First-principles data

HSE06 on r²SCAN+rVV10 geometries run on Fe-for-Ti substitution complexed with V_O at a tetragonal PbTiO3 180° DW (wall plane (110)), in-plane a, b clamped to SrTiO3, q = +1, defect at fractional (0.5, 0.5, 0.5) and (0.5, 0.5, 0) of the paraelectric parent cell, one defect per 91 Å² of domain wall (remark: not checked against measurements; uncorrected for its images' field, which can attract the wall) finished: absolute energy difference between the two domains = 0.357 eV